Computed values

monoclinic In6Te7Se [Pm, #6], mid pair by SevenNet-0 (machine-learned potential) (remark: doubtful: it includes the strain energy of another functional's geometry) => defect–defect interaction energy (negative if attractive) 0.031 eV
Si6ON7 [Pm], middle pair by DFT-PBE (remark: doubtful: it includes the strain energy of another functional's geometry) => defect–defect interaction energy (negative if attractive) -1.562 eV
monoclinic Mg9Te8S [Cm, #8], near configuration by DFT-PBEsol => defect–defect interaction energy (negative if attractive) -0.005 eV
triclinic Ge3Si3SeN7 [P1, #1], mid pair by DFT-PBE (remark: doubtful: it includes the strain energy of another functional's geometry) => defect–defect interaction energy (negative if attractive) -2.888 eV
Mg6Zn6S5ClSe6 [Cm], far pair by DFT-PBE (remark: doubtful) => defect–defect interaction energy (negative if attractive) 0.103 eV
monoclinic Ag8Br2SI5 [Cm, #8], near configuration by PET-OMat-S (machine-learned potential) => defect–defect interaction energy (negative if attractive) 0.297 eV
orthorhombic GeSn3PO7 [Pmm2, #25], mid pair by SCAN (remark: doubtful: it includes the strain energy of another functional's geometry) => defect–defect interaction energy (negative if attractive) -1.153 eV
monoclinic Zr2Mo2S7Br [Cm, #8], two widely spaced dopants by vdW-DF-C09 (remark: doubtful: it includes the strain energy of another functional's geometry) => defect–defect interaction energy (negative if attractive) 1.214 eV
monoclinic Zn7InS8 [Cm, #8], near configuration by r²SCAN+D3(BJ)-ATM (remark: doubtful) => defect–defect interaction energy (negative if attractive) -0.589 eV
monoclinic Sn2Re2AsS7 [Cm, #8], two widely spaced dopants by PET-OMat-S (machine-learned potential) (remark: doubtful: it includes the strain energy of another functional's geometry) => defect–defect interaction energy (negative if attractive) 0.245 eV
Ga12SbTe8Se3 [P31m], middle pair by r²SCAN+D3(BJ) (remark: doubtful) => defect–defect interaction energy (negative if attractive) 0.050 eV
triclinic Y6O8Cl [P1, #1], near configuration by optB88-vdW (remark: doubtful: it includes the strain energy of another functional's geometry) => defect–defect interaction energy (negative if attractive) 0.218 eV
tetragonal Ga8SbAs7 [P-4m2, #115], two widely spaced dopants by RPBE (remark: doubtful: it includes the strain energy of another functional's geometry) => defect–defect interaction energy (negative if attractive) 0.003 eV
Cd9TeSe8 [Cm], close pair by DFT-r2SCAN => defect–defect interaction energy (negative if attractive) 0.005 eV
triclinic B2Si13Sn15 [P1, #1], two widely spaced dopants by DFT-r2SCAN (remark: doubtful) => defect–defect interaction energy (negative if attractive) 0.010 eV
monoclinic Si6CN7 [Pm, #6], near configuration by PBEsol+D3 (remark: doubtful: it includes the strain energy of another functional's geometry) => defect–defect interaction energy (negative if attractive) 0.049 eV
triclinic BiSi15 [P1, #1], mid pair by DFT-r2SCAN (remark: doubtful: the reference from which the result counts may be unsound) => defect–defect interaction energy (negative if attractive) 0.305 eV
trigonal Sn2Pt2S2SbSe5 [P3m1, #156], mid pair by optB86b-vdW (remark: doubtful: it includes the strain energy of another functional's geometry) => defect–defect interaction energy (negative if attractive) 0.905 eV
monoclinic Sn2Pt2SbS7 [Cm, #8], near configuration by DFT-PBE (remark: doubtful: it includes the strain energy of another functional's geometry) => defect–defect interaction energy (negative if attractive) 0.376 eV
orthorhombic NiPt7 [Fmmm, #69], near configuration by MEAM (force field) => defect–defect interaction energy (negative if attractive) 0.073 eV
triclinic GaGe8Si3 [P1, #1], near configuration by GFN1-xTB (tight binding) => defect–defect interaction energy (negative if attractive) -0.424 eV
triclinic CoRu7Ge4Si4 [P1, #1], near configuration by DFT-PBE (remark: doubtful: the reference from which the result counts may be unsound) => defect–defect interaction energy (negative if attractive) -0.090 eV
triclinic InGa7As7Se [P1, #1], mid pair by DFT-PBEsol => defect–defect interaction energy (negative if attractive) 0.166 eV
rhombohedral Si7Sb [R-3m, #166], two widely spaced dopants by GFN1-xTB (tight binding) => defect–defect interaction energy (negative if attractive) 0.298 eV